DFT results

triclinic AlGa3In28O48 (P-1) by DFT-r2SCAN => bulk modulus B0 173 GPa
rhombohedral BiNaSe2 (R-3m) by r2SCAN+rVV10 => bulk modulus B0 41 GPa
tetragonal Mg4CsP3 (P4/mmm) by r2SCAN+rVV10 => bulk modulus B0 35 GPa
rhombohedral Sn23IrRh36 (R3) by DFT-PBEsol => bulk modulus B0 167 GPa
ZrCo2Si2 (I4/mmm) by DFT-r2SCAN => bulk modulus B0 200 GPa
orthorhombic Cd5Au3Sr2 (Cmc2_1) by r2SCAN+rVV10 => bulk modulus B0 62 GPa
monoclinic Na2MnS2O8 (C2/c) by r2SCAN+U => bulk modulus B0 46 GPa
Zr2Si (I4/mcm) by DFT-r2SCAN => bulk modulus B0 132 GPa
monoclinic MoW12Sc11O48 (P2/m) by r2SCAN+U => bulk modulus B0 219 GPa
orthorhombic In4PtSr (Cmcm) by r2SCAN+rVV10 => bulk modulus B0 65 GPa
tetragonal Au4Cr (I4/m) by DFT-r2SCAN => bulk modulus B0 144 GPa
triclinic P4O7S (P-1) by r2SCAN+rVV10 => bulk modulus B0 12 GPa
monoclinic Rh2Sc3Y2 (C2/c) by DFT-r2SCAN => bulk modulus B0 76 GPa
hexagonal NiMgHo (P-62m) by DFT-PBEsol => bulk modulus B0 75 GPa
MgRu2Sb (Fm-3m) by r2SCAN+rVV10 => bulk modulus B0 193 GPa
Ba2Zn3Si (Fmmm) by DFT-r2SCAN => bulk modulus B0 38 GPa